Calculated properties

Calculations on cubic calcium hexafluorotitanate [Fm-3m] with HSE06 (remark: doubtful) yield an orientationally averaged effective hole mass (harmonic average) of 4.651 m0.
With BEEF-vdW, we obtain for tetragonal SrMg2InGe [I4mm] a formation energy of -0.36 eV per atom.
Calculations on orthorhombic WNi2 [Cmcm] (biaxially strained by -2% in the (001) plane) with PBEsol yield a volume of 11.7 Å^3/atom.
Calculations on trigonal Nb6C5N [P-31m] (biaxially strained by -0.5% in the (0001) plane) with PBEsol yield a volume of 10.8 Å^3/atom.